phonons alone in r2SCAN, at 300 K run on ordered Mg₀.₂₅Zn₀.₇₅Au (P4/mmm) finished: mean free path of electrons at 300 K in r2SCAN = 9.6 nm